formula & symmetry & case & functional & remark & ⟨d(P–P)⟩ over 2 P neighbors of the defect P (64-site cell, single k-point) [Å] \\
\hline
zinc-blende gallium monophosphide & F-43m & interstitial P (P_i), charge state +1, Cs symmetry & HSE06 at r2SCAN's lattice & further local modes may be missing & 2.193 \\